Simulation summary

Sc4FePd2Zn (space group R-3m) by GGA-PBEsol => elastic tensor component C33 177.1 GPa, elastic tensor component C44 46.20 GPa, Poisson's ratio (Voigt–Reuss–Hill average) 0.326, polycrystalline longitudinal elastic wave velocity v_l 5.215 km/s, isotropic aggregate V_S 2.653 km/s, Θ_D (elastic) 345.4 K
MgGeTeO6 (space group P312, no. 149) by GGA-PBEsol => elastic tensor component C33 161.3 GPa, elastic tensor component C44 55.28 GPa, Poisson's ratio (Voigt–Reuss–Hill average) 0.267, polycrystalline longitudinal elastic wave velocity v_l 6.467 km/s, isotropic aggregate V_S 3.649 km/s, Θ_D (elastic) 545.2 K
HfTiP (space group P-62m, no. 189) by GGA-PBEsol => elastic tensor component C33 287.6 GPa, elastic tensor component C44 126.0 GPa, Poisson's ratio (Voigt–Reuss–Hill average) 0.253, polycrystalline longitudinal elastic wave velocity v_l 5.891 km/s, isotropic aggregate V_S 3.387 km/s, Θ_D (elastic) 447.4 K
RhPdP (space group P4/nmm), on the lattice of RhPdAs by HSE06 hybrid DFT => elastic tensor component C33 215.8 GPa, elastic tensor component C44 16.66 GPa, Poisson's ratio (Voigt–Reuss–Hill average) 0.314
LuTaN2 (space group P63/mmc, no. 194) by r2SCAN meta-GGA => elastic tensor component C33 551.5 GPa, elastic tensor component C44 194.0 GPa, Poisson's ratio (Voigt–Reuss–Hill average) 0.216, polycrystalline longitudinal elastic wave velocity v_l 6.215 km/s, isotropic aggregate V_S 3.742 km/s, Θ_D (elastic) 543.9 K
ScTi3N4 (space group P63/mmc, no. 194), in the YTi3N4 lattice by GGA-PBEsol => elastic tensor component C33 440.7 GPa, elastic tensor component C44 140.6 GPa, Poisson's ratio (Voigt–Reuss–Hill average) 0.205, polycrystalline longitudinal elastic wave velocity v_l 9.187 km/s, isotropic aggregate V_S 5.596 km/s, Θ_D (elastic) 846.2 K
Nb2Au4Cd3 (space group P-3m1, no. 164), in the Zr2Au4Cd3 lattice by GGA-PBEsol => elastic tensor component C33 138.5 GPa, elastic tensor component C44 26.09 GPa, Poisson's ratio (Voigt–Reuss–Hill average) 0.380, polycrystalline longitudinal elastic wave velocity v_l 3.355 km/s, isotropic aggregate V_S 1.476 km/s, Θ_D (elastic) 186.5 K
TiZnPb2 (space group P4/mmm, no. 123) by HSE03 => elastic tensor component C33 122.7 GPa, elastic tensor component C44 14.45 GPa, Poisson's ratio (Voigt–Reuss–Hill average) 0.373, polycrystalline longitudinal elastic wave velocity v_l 3.073 km/s, isotropic aggregate V_S 1.383 km/s, Θ_D (elastic) 165.6 K
LiSc4Co2 (space group R-3m, no. 166) by GGA-PBEsol => elastic tensor component C33 96.89 GPa, elastic tensor component C44 37.26 GPa, Poisson's ratio (Voigt–Reuss–Hill average) 0.398, polycrystalline longitudinal elastic wave velocity v_l 5.036 km/s, isotropic aggregate V_S 2.070 km/s, Θ_D (elastic) 270.1 K
Mo4IrRhCu2 (space group P4/mmm) by r2SCAN meta-GGA => elastic tensor component C33 384.3 GPa, elastic tensor component C44 105.2 GPa, Poisson's ratio (Voigt–Reuss–Hill average) 0.386
HfZrPt12In2 (space group I4/mmm) by GGA-PBEsol => elastic tensor component C33 325.2 GPa, elastic tensor component C44 109.3 GPa, Poisson's ratio (Voigt–Reuss–Hill average) 0.331, polycrystalline longitudinal elastic wave velocity v_l 4.400 km/s, isotropic aggregate V_S 2.211 km/s, Θ_D (elastic) 293.6 K
TaNi6Sb (space group P4/mmm) by GGA-PBEsol => elastic tensor component C33 285.5 GPa, elastic tensor component C44 88.91 GPa, Poisson's ratio (Voigt–Reuss–Hill average) 0.324, polycrystalline longitudinal elastic wave velocity v_l 5.392 km/s, isotropic aggregate V_S 2.751 km/s, Θ_D (elastic) 398.6 K
IrCuO4 (space group I41md, no. 109) by r2SCAN meta-GGA => elastic tensor component C33 354.9 GPa, elastic tensor component C44 39.31 GPa, Poisson's ratio (Voigt–Reuss–Hill average) 0.368, polycrystalline longitudinal elastic wave velocity v_l 5.873 km/s, isotropic aggregate V_S 2.687 km/s, Θ_D (elastic) 416.6 K
MgLi2SiTe4 (space group I-42m) by vdW-DF-cx => elastic tensor component C33 39.03 GPa, elastic tensor component C44 14.54 GPa, Poisson's ratio (Voigt–Reuss–Hill average) 0.332, polycrystalline longitudinal elastic wave velocity v_l 3.392 km/s, isotropic aggregate V_S 1.700 km/s, Θ_D (elastic) 181.2 K
TaPd6Sb (space group P4/mmm, no. 123) by HSE12s => elastic tensor component C33 232.5 GPa, elastic tensor component C44 38.49 GPa, Poisson's ratio (Voigt–Reuss–Hill average) 0.370, polycrystalline longitudinal elastic wave velocity v_l 4.464 km/s, isotropic aggregate V_S 2.030 km/s, Θ_D (elastic) 272.6 K
Li2SiWO6 (space group R3, no. 146) by GGA-PBEsol => elastic tensor component C33 131.9 GPa, elastic tensor component C44 22.83 GPa, Poisson's ratio (Voigt–Reuss–Hill average) 0.296, polycrystalline longitudinal elastic wave velocity v_l 5.523 km/s, isotropic aggregate V_S 2.973 km/s, Θ_D (elastic) 463.3 K
LiOH (space group R3m, no. 160) by BLYP => elastic tensor component C33 96.88 GPa, elastic tensor component C44 17.89 GPa, Poisson's ratio (Voigt–Reuss–Hill average) 0.259, polycrystalline longitudinal elastic wave velocity v_l 6.926 km/s, isotropic aggregate V_S 3.952 km/s, Θ_D (elastic) 651.1 K
Ca2LuPd7P3 (space group I-4m2, no. 119) by GGA-PBEsol => elastic tensor component C33 199.0 GPa, elastic tensor component C44 46.51 GPa, Poisson's ratio (Voigt–Reuss–Hill average) 0.342, polycrystalline longitudinal elastic wave velocity v_l 4.870 km/s, isotropic aggregate V_S 2.388 km/s, Θ_D (elastic) 310.5 K
TaVSi (space group P4/nmm) by r2SCAN meta-GGA => elastic tensor component C33 434.9 GPa, elastic tensor component C44 126.2 GPa, Poisson's ratio (Voigt–Reuss–Hill average) 0.364
KB2AsO6 (space group R-3) by GGA-PBEsol => elastic tensor component C33 67.81 GPa, elastic tensor component C44 21.69 GPa, Poisson's ratio (Voigt–Reuss–Hill average) 0.242, polycrystalline longitudinal elastic wave velocity v_l 6.272 km/s, isotropic aggregate V_S 3.657 km/s, Θ_D (elastic) 534.1 K
Nb3TiGe2Sn2 (space group P3m1, no. 156) by GGA-PBEsol => elastic tensor component C33 181.8 GPa, elastic tensor component C44 126.8 GPa, Poisson's ratio (Voigt–Reuss–Hill average) 0.322, polycrystalline longitudinal elastic wave velocity v_l 5.106 km/s, isotropic aggregate V_S 2.618 km/s, Θ_D (elastic) 326.3 K
Be3ZnSTe3 (space group R3m, no. 160) by HSE06 hybrid DFT => elastic tensor component C33 130.7 GPa, elastic tensor component C44 36.46 GPa, Poisson's ratio (Voigt–Reuss–Hill average) 0.237, polycrystalline longitudinal elastic wave velocity v_l 4.911 km/s, isotropic aggregate V_S 2.884 km/s, Θ_D (elastic) 341.4 K
CuInBr4 (space group I-4, no. 82) by HSE06 hybrid DFT => elastic tensor component C33 12.89 GPa, elastic tensor component C44 6.25 GPa, Poisson's ratio (Voigt–Reuss–Hill average) 0.139, polycrystalline longitudinal elastic wave velocity v_l 1.487 km/s, isotropic aggregate V_S 0.963 km/s, Θ_D (elastic) 96.03 K
BaAuZn2Pb (space group I4mm, no. 107), in the BaAuZn2Ge lattice by GGA-PBEsol => elastic tensor component C33 134.1 GPa, elastic tensor component C44 21.59 GPa, Poisson's ratio (Voigt–Reuss–Hill average) 0.389, polycrystalline longitudinal elastic wave velocity v_l 3.627 km/s, isotropic aggregate V_S 1.546 km/s, Θ_D (elastic) 187.7 K
Sc2FeAl4Ga2 (space group I4/mmm, no. 139) by GGA-PBEsol => elastic tensor component C33 188.2 GPa, elastic tensor component C44 32.01 GPa, Poisson's ratio (Voigt–Reuss–Hill average) 0.278, polycrystalline longitudinal elastic wave velocity v_l 6.118 km/s, isotropic aggregate V_S 3.391 km/s, Θ_D (elastic) 438.1 K
Ti4Si2CN (space group P-3m1, no. 164) by r2SCAN meta-GGA => elastic tensor component C33 359.6 GPa, elastic tensor component C44 159.3 GPa, Poisson's ratio (Voigt–Reuss–Hill average) 0.217, polycrystalline longitudinal elastic wave velocity v_l 8.818 km/s, isotropic aggregate V_S 5.298 km/s, Θ_D (elastic) 750.8 K
SrPtBr6 (space group R-3, no. 148), in the SrNiBr6 lattice by r2SCAN meta-GGA => elastic tensor component C33 53.05 GPa, elastic tensor component C44 14.56 GPa, Poisson's ratio (Voigt–Reuss–Hill average) 0.348, polycrystalline longitudinal elastic wave velocity v_l 3.101 km/s, isotropic aggregate V_S 1.496 km/s, Θ_D (elastic) 162.6 K
Ti3Mo4 (space group I4/mmm, no. 139) by r2SCAN meta-GGA => elastic tensor component C33 266.7 GPa, elastic tensor component C44 65.24 GPa, Poisson's ratio (Voigt–Reuss–Hill average) 0.307, polycrystalline longitudinal elastic wave velocity v_l 6.053 km/s, isotropic aggregate V_S 3.196 km/s, Θ_D (elastic) 422.4 K
Cu9AuSn2 (space group P4/mmm, no. 123) by GGA-PBEsol => elastic tensor component C33 185.7 GPa, elastic tensor component C44 70.37 GPa, Poisson's ratio (Voigt–Reuss–Hill average) 0.337, polycrystalline longitudinal elastic wave velocity v_l 4.536 km/s, isotropic aggregate V_S 2.249 km/s, Θ_D (elastic) 315.8 K
MgAl2PbO6 (space group R3, no. 146), in the MgAl2GeO6 lattice by r2SCAN meta-GGA => elastic tensor component C33 380.9 GPa, elastic tensor component C44 135.2 GPa, Poisson's ratio (Voigt–Reuss–Hill average) 0.296, polycrystalline longitudinal elastic wave velocity v_l 8.113 km/s, isotropic aggregate V_S 4.367 km/s, Θ_D (elastic) 697.4 K
BiGaCl6 (space group R-3, no. 148) by r2SCAN meta-GGA => elastic tensor component C33 60.37 GPa, elastic tensor component C44 27.50 GPa, Poisson's ratio (Voigt–Reuss–Hill average) 0.238, polycrystalline longitudinal elastic wave velocity v_l 3.662 km/s, isotropic aggregate V_S 2.148 km/s, Θ_D (elastic) 242.4 K
Cd2CoPtN (space group P4/mmm, no. 123) by HSEsol => elastic tensor component C33 495.6 GPa, elastic tensor component C44 45.96 GPa, Poisson's ratio (Voigt–Reuss–Hill average) 0.389, polycrystalline longitudinal elastic wave velocity v_l 4.171 km/s, isotropic aggregate V_S 1.778 km/s, Θ_D (elastic) 244.6 K